{"compound": "Ca3S4Sr", "space_group": "#65", "method": "r²SCAN", "E_f [eV atom⁻¹]": -2.45}
{"compound": "Mn2O8SrV2", "space_group": "#110", "method": "r2SCAN+U", "mean Bader basin volume V_Bader of Sr [Å³]": 17.8, "mean Bader basin volume V_Bader of Mn [Å³]": 9.3, "mean Bader basin volume V_Bader of V [Å³]": 7.5, "mean Bader basin volume V_Bader of O [Å³]": 14.5}